Calculated properties

Crystal & Space group & System & Functional & Remark & Result \\
\hline
VSi2 & P6222 & interstitial H next to a vacancy of V & LAK + defect scattering theory & not checked against measurements; only the initial slope, as a whole at.% may add far less & residual resistivity in the dilute limit (averaged over directions) 72.5 μΩ cm per at.% \\
aluminum & Fm-3m, #225 & vacancy-N pair (V_Al–N_i) & RPBE + defect scattering theory & - & residual resistivity in the dilute limit 4.81 μΩ cm per at.% \\
CuAl & C2/m & off-center N on Cu's site, the 4i Cu site whose nearest neighbor is Al at 2.38 Å, cell with β = 125° & RPBE + defect scattering theory & not checked against measurements; another form may be the real one; another form has nearly the same energy & residual resistivity in the dilute limit (averaged over directions) 19.0 μΩ cm per at.% \\
Ti5Si3 & P63/mcm & interstitial C next to a vacancy of Ti, vacancy on the 6g Ti site & r2SCAN + defect scattering theory & not checked against measurements; only the initial slope, as a whole at.% may add far less; probably only metastable against splitting into two defects & residual resistivity in the dilute limit (averaged over directions) 101 μΩ cm per at.%; residual resistivity in the dilute limit (along a) 128 μΩ cm per at.%; residual resistivity in the dilute limit (along c) 47.1 μΩ cm per at.% \\